Q: What does r2SCAN+rVV10 give for the reaction O-H* + O-WCl4* → (O)2WCl3* + HCl (later ligand exchange; following O-H* + WCl5 → O-WCl4* + HCl; the grafted W is bonded to one O and one OH of the surface) on amorphous InGaZnO4 with 6.9×10¹⁴ OH/cm² (1.16 nm² cell) (remark: charge probably enters the slab's conduction band, so it's sensitive to the k-mesh and method; may be largely strain; one patch of a glass that a learned potential made; other bonds change too; the reference surface relaxed to a lower form; the starting fragment isn't quite the equation's)?
A: The W–O distance for the bond formed in the reaction, in the product is 1.83 Å.